First-principles data

Ge2NZr6 [P-31m] was studied in WC, where its calculated Eg equals 0.00 eV. AlCuSSe [I212121] ((010)-plane biaxial strain: +1%) was studied in SevenNet-l3i5 (machine-learned potential), where its V/N equals 20.5 Å^3/atom.